First-principles data

Calculations on TaW(100) surface [No. 65] (14.4 Å film) with PBEsol yield a surface energy of 3.76 J/m^2.
With r2SCAN, we obtain for AgTlTe(010) surface [No. 62] (7.3 Å film) a mean distance to the closest neighbouring atom of 2.907 Å, a distance between the top and bottom atomic planes of the slab of 5.254 Å and a shortest interatomic distance of 2.745 Å.
Calculations on HfMoCN [No. 156] with PBEsol yield a mean density of states in a window of roughly ±0.2 eV centred on EF of 0.374 states/eV per atom and an average Fermi velocity of 3.475 10⁵ m/s.
With r2SCAN, we obtain for a (100) slab of HfSi (about 10 Å thick) a workfunction of 2.68 eV.
With PBEsol, we obtain for ScInO3(100) surface [No. 12] (5.8 Å film) an electron affinity (EA) of 4.01 eV.
Calculations on an atomically thin sheet of In8Se4TeS3 with HSE06 yield an electron affinity (EA) of 4.15 eV.
With r2SCAN, we obtain for Al substituting for Si (site 4 of 7) in GeSi7 [Cm] (1.59% Al) (remark: doubtful: the k-points may have missed a band edge, or a crossing of bands) a calculated maximum bandgap in the neighbourhood of the Fermi energy of 0.703 eV.
With EAM (force field), we obtain for FeCo3(11-20) surface [No. 187] (7.4 Å film) a surface energy of 2.15 J/m^2.